## AlGa3N3P [No. 160], As-for-N substitution, site fraction 1/12
hybrid DFT (HSE06) results
remark: doubtful
theoretical largest eigenvalue gap in the neighborhood of the Fermi level: 0.450 eV

## rhombohedral BiBa2SbO6, Zr-for-Bi substitution, site fraction 1/4
DFT (r2SCAN) results
lattice parameter a: 6.048 Å
unit-cell parameter c: 14.72 Å
average distance from the dopant site to its 6 nearest neighbors: 2.134 Å
ΔV_atom/V_atom: -1.115 %

## Hf3MgN [No. 63], As-for-N substitution, with 16.7% arsenic
hybrid DFT (HSE06) results
near-Fermi-level density of states (DOS, window half-width ≈ 0.4 eV): 0.376 states/eV per atom

## AlNb6Si2C3 [No. 63]
MACE-MPA-0 (machine-learned potential) results
transverse wave speed c_T in a polycrystalline solid: 3.528 km/s
Debye temperature from elastic constants: 484.1 K